| Formula | Symmetry | Method | Result |
|---|---|---|---|
| Na4PbSi2Te6 | C2 | r2SCAN with spin–orbit coupling | SOC-induced valence-band spin splitting 120 meV; SOC-induced conduction-band spin splitting 200 meV |
| Ag2Cl6MnRb | P-1 | r2SCAN+U+rVV10 | per-atom electron population of the occupied Rb(4p) states 6.0; VBM-referenced center of mass of the occupied Rb 4p partial DOS -9.75 eV; per-atom electron population of the occupied Ag(4d) states 9.7; VBM-referenced center of mass of the occupied Ag 4d partial DOS -2.62 eV; per-atom electron population of the occupied Mn(3d) states 5.2; VBM-referenced center of mass of the occupied Mn 3d partial DOS -2.98 eV |